Simulation summary

- Mo2SSeTe2, atomically thin sheet: TASK calculated widest band gap in the vicinity of the Fermi level 1.506 eV, calculated energy of the lowest unoccupied state relative to the highest occupied state 1.506 eV
- gadolinium sesquioxide (Gd2O3) (space group Ia-3): B3LYP calculated widest band gap in the vicinity of the Fermi level 5.486 eV, calculated energy of the lowest unoccupied state relative to the highest occupied state 5.486 eV, largest local spin magnetic moment μ_spin 6.916 μ_B [measured: band gap = 5.2 eV]
- Sn5S6Se4, point defect N(S) (site 2 of 3) in a sheet, 1-in-12 replacement: HSE12 calculated widest band gap in the vicinity of the Fermi level 1.918 eV, calculated energy of the lowest unoccupied state relative to the highest occupied state 1.918 eV, total spin moment ms of the cell 1 μ_B, largest local spin magnetic moment μ_spin 0.621 μ_B
- Mg3K2SiP4 (space group C2), point defect Ag(Mg) (site 1 of 3), 1-in-9 replacement: HSE06 calculated widest band gap in the vicinity of the Fermi level 1.706 eV, calculated energy of the lowest unoccupied state relative to the highest occupied state 0.000 eV
- CdMgTe2 (space group Pmc21), point defect Se(Te) (site 1 of 2), doped with 3.12% selenium: r2SCAN calculated widest band gap in the vicinity of the Fermi level 2.024 eV, calculated energy of the lowest unoccupied state relative to the highest occupied state 2.024 eV
- titanium disulphide (TiS2) (space group I41/amd), point defect Se(S), 1-in-32 replacement: PBE0-1/3 (remark: doubtful: the cells may differ in a second way, such as a distortion that only some of them made, so their differences needn't come from the stated change) calculated widest band gap in the vicinity of the Fermi level 1.550 eV, calculated energy of the lowest unoccupied state relative to the highest occupied state 1.550 eV [measured: undoped TiS2 (C6, P-3m1): optical gap = 0.7 eV (298 K, Ti1+xS2, x near 0)]
- Y2MnS4 (space group Cmc21): HSE06 (remark: not the ground state) calculated widest band gap in the vicinity of the Fermi level 1.572 eV, calculated energy of the lowest unoccupied state relative to the highest occupied state 1.572 eV, largest local spin magnetic moment μ_spin 4.558 μ_B
- Zn3Sr4F14 (space group P-62m), point defect Cl(F) (site 4 of 4), 1-in-28 replacement: GW (G₀W₀@r2SCAN) calculated widest band gap in the vicinity of the Fermi level 8.652 eV, calculated energy of the lowest unoccupied state relative to the highest occupied state 8.652 eV